DFT results

We ran r2SCAN on LaPt3P [I4mm] and found that its resistivity times mean free path along worst axis is 18.4 ×10⁻¹⁶ Ω m². We ran r2SCAN on Ba2Ru2Ga5 [P4/mmm] and found that its resistivity times mean free path along worst axis is 78.6 ×10⁻¹⁶ Ω m². When tetradymite-type Hf$_2$PTe$_2$ [No. 166] is calculated with r2SCAN+rVV10, the resistivity times mean free path along worst axis is 119 ×10⁻¹⁶ Ω m². We ran r2SCAN on Ge$_2$TaZr$_2$ [No. 127] and found that its resistivity times mean free path along worst axis is 22.9 ×10⁻¹⁶ Ω m². When In$_3$Pd$_4$Y [No. 123] is calculated with r2SCAN, the resistivity times mean free path along worst axis is 11.1 ×10⁻¹⁶ Ω m². When Ga$_2$Sc$_3$Zn$_4$ [No. 12] is calculated with r2SCAN, the resistivity times mean free path along worst axis is 19.5 ×10⁻¹⁶ Ω m² and the spin polarisation of current is -4 %. We ran r2SCAN on Al$_2$Ni$_5$Sc [No. 139] and found that its resistivity times mean free path along worst axis is 22.4 ×10⁻¹⁶ Ω m². When Pd2AgAl3 [P4/mmm] is calculated with r2SCAN, the resistivity times mean free path along worst axis is 12.0 ×10⁻¹⁶ Ω m². When Ge$_4$NbV [No. 12] is calculated with r2SCAN, the resistivity times mean free path along worst axis is 18.8 ×10⁻¹⁶ Ω m². We ran r2SCAN on Co$_8$Fe$_4$Ga$_3$Si [No. 166] and found that its resistivity times mean free path along worst axis is 15.5 ×10⁻¹⁶ Ω m² and its spin polarisation of current is 99 %. We ran r2SCAN on Mg4HfNb3N8 [R-3m] and found that its resistivity times mean free path along worst axis is 42.6 ×10⁻¹⁶ Ω m². We ran r2SCAN on FeSb$_2$Sc$_6$ [No. 189] and found that its resistivity times mean free path along worst axis is 38.3 ×10⁻¹⁶ Ω m² and its spin polarisation of current is 31 %.